Simulation summary

When Mo3PtGeSi3 [P4mm] is calculated with PET-MAD-S 1.6 (machine-learned potential), the GH is 63.14 GPa, the E_VRH is 171.6 GPa, the single-crystal elastic constant C11 is 254.7 GPa, the single-crystal elastic constant C12 is 175.1 GPa, the single-crystal elastic constant C13 is 165.4 GPa and the single-crystal elastic constant C33 is 305.7 GPa.

We ran SevenNet-0+D3(BJ) (machine-learned potential) on CaWS4 [I4_1/a, tetragonal] and found that its GH is 10.92 GPa, its E_VRH is 29.94 GPa, its single-crystal elastic constant C11 is 62.21 GPa, its single-crystal elastic constant C12 is 34.82 GPa, its single-crystal elastic constant C13 is 28.03 GPa and its single-crystal elastic constant C33 is 47.11 GPa.

We ran PET-OMat-S (machine-learned potential) on ordered Zn0.5Mg0.5Se0.25Te0.75 [R3m, rhombohedral] and found that its GH is 16.89 GPa, its E_VRH is 44.42 GPa, its single-crystal elastic constant C11 is 67.94 GPa, its single-crystal elastic constant C12 is 28.78 GPa, its single-crystal elastic constant C13 is 23.18 GPa and its single-crystal elastic constant C33 is 74.41 GPa.

When In2GaBAs4 [Pmm2, orthorhombic] is calculated with PBEsol, the GH is 36.50 GPa, the E_VRH is 93.02 GPa, the ν_VRH is 0.274, the HV (empirical estimate) is 5.511 GPa, the longitudinal acoustic velocity (polycrystalline average) is 4.585 km s⁻¹ and the polycrystalline transverse sound velocity is 2.557 km s⁻¹.

We ran SevenNet-l3i5 (machine-learned potential) on LuHfN [P-6m2, hexagonal] and found that its GH is 28.79 GPa, its E_VRH is 79.36 GPa, its single-crystal elastic constant C11 is 202.6 GPa, its single-crystal elastic constant C12 is 117.6 GPa, its single-crystal elastic constant C13 is 65.27 GPa and its single-crystal elastic constant C33 is 128.4 GPa.

When La2Pd2Sn [Immm, orthorhombic] is calculated with PET-OMat-S (machine-learned potential), the GH is 18.20 GPa, the E_VRH is 50.30 GPa, the ν_VRH is 0.382, the longitudinal acoustic velocity (polycrystalline average) is 3.419 km s⁻¹, the polycrystalline transverse sound velocity is 1.494 km s⁻¹ and the Debye temperature from elastic wave velocities is 172.2 K.

We ran PET-OMat-S+D3(BJ) (machine-learned potential) on BeAlSiPN2 [Cc, monoclinic] and found that its GH is 101.4 GPa, its E_VRH is 251.6 GPa, its largest normal-mode wavenumber at the simulation cell's Brillouin-zone center is 759.8 cm-1, its excess enthalpy over a mechanical mixture of Cc BeAlSiN3 and Cc BeAlSiP3 is 182.6 meV/atom, its ν_VRH is 0.241 and its longitudinal acoustic velocity (polycrystalline average) is 9.899 km s⁻¹.

We ran PBEsol on ordered In0.25Ga0.75P0.25Sb0.75 [P3m1, trigonal] and found that its GH is 26.81 GPa, its E_VRH is 68.62 GPa, its single-crystal elastic constant C11 is 86.39 GPa, its single-crystal elastic constant C12 is 36.79 GPa, its single-crystal elastic constant C13 is 26.31 GPa and its single-crystal elastic constant C33 is 117.0 GPa.

We ran PET-OMat-S (machine-learned potential) on AuPd2Al4 [Cmmm, orthorhombic] and found that its GH is 46.38 GPa, its E_VRH is 124.3 GPa, its ν_VRH is 0.341, its longitudinal acoustic velocity (polycrystalline average) is 5.041 km s⁻¹, its polycrystalline transverse sound velocity is 2.479 km s⁻¹ and its Debye temperature from elastic wave velocities is 327.0 K.

We ran PET-OMat-S (machine-learned potential) on Al2NP [R3m] and found that its GH is 60.15 GPa, its E_VRH is 152.6 GPa, its single-crystal elastic constant C11 is 183.1 GPa, its single-crystal elastic constant C12 is 52.03 GPa, its single-crystal elastic constant C13 is 69.38 GPa and its single-crystal elastic constant C33 is 261.9 GPa.

We ran PET-OMat-S (machine-learned potential) on WNi3Zn2 [P4/mmm, tetragonal] and found that its GH is 77.10 GPa, its E_VRH is 201.4 GPa, its single-crystal elastic constant C11 is 283.9 GPa, its single-crystal elastic constant C12 is 112.6 GPa, its single-crystal elastic constant C13 is 142.2 GPa and its single-crystal elastic constant C33 is 206.3 GPa.

When YIrGa5 [P4/mmm, tetragonal] is calculated with MACE-MPA-0 (machine-learned potential), the GH is 48.62 GPa, the E_VRH is 122.4 GPa, the single-crystal elastic constant C11 is 162.6 GPa, the single-crystal elastic constant C12 is 31.28 GPa, the single-crystal elastic constant C13 is 59.42 GPa and the single-crystal elastic constant C33 is 135.9 GPa.